Formula, Functional, Electron conductivity effective mass (HSE06) [m₀]
defect chalcopyrite cadmium indium telluride, "a thermal average over PBEsol's bands (fitted to HSE06's, with spin-orbit coupling)", 0.146